Simulation summary

With DFT-PBE, we obtain for SiSbAsO7 (space group P63) (remark: doubtful: the cell and its end members may not have kept one structure) an enthalpy of mixing ΔH_mix from the P63/m end members SiSb2O7 and SiAs2O7 of 14.58 meV per atom. With DFT-PBE, we obtain for Si2SbAs3O14 (space group P3) (remark: doubtful: the cell and its end members may not have kept one structure) an enthalpy of mixing ΔH_mix from the P63/m end members SiSb2O7 and SiAs2O7 of 8.325 meV per atom.